HISS predicts that C on Si's site near the interface of Al2O3 on 4H-SiC(0001) (0.6 Å into the 4H-SiC from interface 2, the C face, (000-1), of 4H-SiC against Al2O3, at a site bonded to 4 C) (remark: one site in one model; includes a wider rearrangement of the stack; the same calculation in HSE06 missed its lab check) has an effective correlation energy U (charge +1) of 0.30 eV and an effective correlation energy U (charge 0) of -0.21 eV.

r2SCAN on r2SCAN+rVV10 geometries predicts that the reaction Si-O + HBr → Si-Br + H-O of one molecule with one Si-O bond in amorphous SiO₂ with one OH group per six Si atoms (Si₃₆O₇₅H₆ model) (mean over 3 typical bonds) (remark: the same calculation in r2SCAN+rVV10 missed its lab check on reaction energies; the glass is a bond-switching model; at some sites the attacked bond doesn't fully break) has a reaction energy (from the free gas and the empty glass, negative if favourable) of 1.55 eV.

DFT-HSE06 predicts that interstitial O near the interfaces of Hf₀.₅Zr₀.₅O₂ over SiO₂ on Si(001) (2.8 Å into the amorphous Hf0.5Zr0.5O2 from interface 2, the first interface of SiO2 with Hf0.5Zr0.5O2, bonded to 2 Hf + 1 Zr at charge -2, Fermi level at the VBM of Si, against O2 molecules) (remark: one site in one model; the defect moves or rebonds away from this site; not checked against measurements) has a formation energy (charge -2) of -2.28 eV.

transition-state theory with Eckart tunneling on r2SCAN-D4//ωB97X-D3(BJ) predicts that the reaction of MoO(CH₃O)Cl₃ with CH₃OH to form MoO(CH₃O)₂Cl₂ and HCl in the gas phase (remark: the same calculation in ωB97M-V missed its lab check on rates) has a log10 of the rate constant in cm³ molecule⁻¹ s⁻¹ (100 °C, high-pressure limit) of -13.3, a log10 of the rate constant in cm³ molecule⁻¹ s⁻¹ (200 °C, high-pressure limit) of -13.6, a log10 of the rate constant in cm³ molecule⁻¹ s⁻¹ (300 °C, high-pressure limit) of -13.7 and a log10 of the rate constant in cm³ molecule⁻¹ s⁻¹ (400 °C, high-pressure limit) of -13.8.

RPBE//r2SCAN+rVV10 predicts that the reaction GeH3SiH3(g) → GeH3* + SiH3* (dissociative adsorption) at two bonded surface atoms (bare Ge and bare Ge) on Ge(110) surface with all other surface sites capped by H (1.36 nm² cell) (remark: not checked against measurements) has an adsorption energy before reaction (negative if bound) of 0.22 eV and a reaction energy (from the separated reactants to the product, at the best site found) of -0.78 eV.

r2SCAN+rVV10 gives Mn_6 cluster on TiN(111) with O at 100% of the next-layer N sites (lowest heaped or upright form) (remark: an idealized termination) a shortest Mn-Mn distance within the cluster of 2.60 Å, a shortest distance to a surface O atom of 1.97 Å, a net Bader charge on the cluster of 4.27 e, a net Hirshfeld spin moment on the cluster of 0.3 μB and an adhesion energy against the free cluster frozen in this shape (positive if bound) of 9.78 eV.

one-shot HSE06 on r2SCAN+rVV10 orbitals and geometries predicts that a T-phase (P42/nmc) Hf₀.₅Zr₀.₅O₂ (101) film with 5 layers of metal ions and vacuum on both sides (indexed on a 3.6 × 3.6 × 5.2 Å cell, Hf and Zr in alternate planes, with 1 × (O added as a peroxide) on each face per 45 Å² cell) (remark: not checked against measurements; the bare film is only metastable) has an energy change from the bare film (per O added as a peroxide, taking up O2, negative if favorable) of 0.010 eV and a change in ionisation energy from the bare film (from the bulk band edge, mean of both faces) of 0.61 eV.

DFT-r2SCAN gives an In atom (neighbours O at 2.07, 2.09, 2.12, 2.27 and 2.28 Å; nearest metal Ga at 2.97 Å; 3.85 Å from the defect) at an O vacancy holding one H (charge 0; as H on metal; the missing O was bonded to 1 In and 2 Ga; nearest metals Ga at 1.7 Å, In at 2.2 Å, Ga at 2.9 Å, Ga at 3.2 Å and Ga at 3.6 Å) in amorphous oxide with a metal composition of In:Ga:Zn = 1:4:1 (remark: not checked against measurements; a learned potential made the glass; it may ionize in a larger cell; this method's Ga and In couplings were 30 to 70% too small in two measured radicals; the isotropic part lacks core polarization; this form is never the stable one in HSE06) an isotropic ¹¹⁵In hyperfine coupling of 120 MHz, a principal ¹¹⁵In hyperfine value (smallest in size) of 120 MHz, a principal ¹¹⁵In hyperfine value (middle in size) of 120 MHz and a principal ¹¹⁵In hyperfine value (largest in size) of 120 MHz.

DFT-r2SCAN gives layered hexagonal (held flat) AlN with Zn on 16.7% of the cation sites and Hf on 16.7% of the cation sites (clamped to the wurtzite phase's (0001) plane at -3% biaxial strain, one quasi-random Al32Zn8Hf8N48 cell) (remark: not checked against measurements) a lattice constant a of 3.122 Å and a lattice constant c of 5.121 Å.

LAK on r2SCAN geometries gives a Ga atom (bonded to 4 O; 3.93 Å from the defect) at an O vacancy with one H 2.6 Å away (charge -1; as H on metal; the missing O was bonded to 2 In and 2 Zn; the metals nearest to the vacant site are In at 1.6 Å, In at 2.0 Å, Zn at 2.2 Å, Zn at 2.3 Å and Ga at 3.4 Å) in InGaZnO₄ (amorphous, low density, 5.24 g/cm³) (remark: such values missed their lab check; a learned potential made the glass; metals trap two of the electrons, and in HSE06 such forms are almost never as stable as charge +1) a quadrupole coupling C_Q of ⁷¹Ga of 12.5 MHz.

binary-encounter-Bethe (BEB) theory on G0W0 levels//ωB97X-D3(BJ) predicts that gaseous MoO2(OMe) (name: methoxodioxomolybdenum) (remark: not checked against measurements) has a total electron-impact ionization cross section at 70 eV of 12.2 Å², a total electron-impact ionization cross section at 100 eV of 12.4 Å², a total electron-impact ionization cross section at 200 eV of 10.4 Å², a total electron-impact ionization cross section at 500 eV of 6.42 Å² and a total electron-impact ionization cross section at 1000 eV of 3.97 Å².

r2SCAN+rVV10 gives a top Ni atom (originally bonded to 5 F) carrying 2 OCH3 (the surface has 2 F fewer) on NiF2(110) (1.20 nm² cell) a Bader charge of the Ni atom of 1.40 e, a total Bader charge of the ligands of -1.15 e, an outward displacement of the Ni atom of 0.05 Å, a length of the Ni atom's shortest bond to the surface of 1.96 Å and a number of the Ni atom's remaining bonds to the surface of 3.